Computed values

- sodium copper oxide (Na2CuO2) in No. 71: r2SCAN shifted to the HSE06 gap calculated offset of the absorption onset above the band gap 0.20 eV, threshold energy for direct absorption of 10 per micrometer 2.77 eV, direct optical absorption coefficient α at λ = 589 nm 0.00 per μm, ideal solar conversion efficiency of a 0.5 micron thick PV cell without phonon-assisted absorption 9.4 %
- C4H4CuN3O3 in No. 62: r2SCAN+rVV10 shifted to the HSE06 gap calculated offset of the absorption onset above the band gap 0.23 eV, threshold energy for direct absorption of 10 per micrometer 2.63 eV, direct optical absorption coefficient α at λ = 589 nm 0.00 per μm, ideal solar conversion efficiency of a 0.5 micron thick PV cell without phonon-assisted absorption 13.4 %
- Na2CrSiO4(CO3) in No. 11: r2SCAN+U shifted to the HSE06 gap calculated offset of the absorption onset above the band gap 0.12 eV, threshold energy for direct absorption of 10 per micrometer 2.56 eV, direct optical absorption coefficient α at λ = 589 nm 0.00 per μm, ideal solar conversion efficiency of a 0.5 micron thick PV cell without phonon-assisted absorption 11.5 %
- orthorhombic inverse perovskite Ca3GeO in No. 62: r2SCAN shifted to the HSE06 gap calculated offset of the absorption onset above the band gap 0.02 eV, threshold energy for direct absorption of 10 per micrometer 1.29 eV, direct optical absorption coefficient α at λ = 589 nm 24 per μm, ideal solar conversion efficiency of a 0.5 micron thick PV cell without phonon-assisted absorption 22.4 %
- La2CBr2 in No. 166: r2SCAN+rVV10 shifted to the HSE06 gap calculated offset of the absorption onset above the band gap 0.03 eV, threshold energy for direct absorption of 10 per micrometer 1.32 eV, direct optical absorption coefficient α at λ = 589 nm 17 per μm, ideal solar conversion efficiency of a 0.5 micron thick PV cell without phonon-assisted absorption 30.6 %
- lanthanum nickel aluminum oxide (La4NiAl3O12) in No. 139: r2SCAN+U shifted to the HSE06 gap calculated offset of the absorption onset above the band gap 0.24 eV, threshold energy for direct absorption of 10 per micrometer 3.26 eV, direct optical absorption coefficient α at λ = 589 nm 0.00 per μm, ideal solar conversion efficiency of a 0.5 micron thick PV cell without phonon-assisted absorption 7.9 %
- PtHI in No. 40: r2SCAN shifted to the HSE06 gap + spin-orbit coupling calculated offset of the absorption onset above the band gap 0.31 eV, threshold energy for direct absorption of 10 per micrometer 2.33 eV, direct optical absorption coefficient α at λ = 589 nm 1.5 per μm, ideal solar conversion efficiency of a 0.5 micron thick PV cell without phonon-assisted absorption 16.8 %
- lithium iridium thallium hydride (LiIrTl2H6) in No. 164: r2SCAN shifted to the HSE06 gap calculated offset of the absorption onset above the band gap 0.75 eV, threshold energy for direct absorption of 10 per micrometer 3.54 eV, direct optical absorption coefficient α at λ = 589 nm 0.00 per μm, ideal solar conversion efficiency of a 0.5 micron thick PV cell without phonon-assisted absorption 2.0 %